First-principles data

When Cs$_{2}$AgBiBr$_{6}$ double perovskite is calculated with HSE06, the ΔH$_{f}$ is -1.25 eV/atom.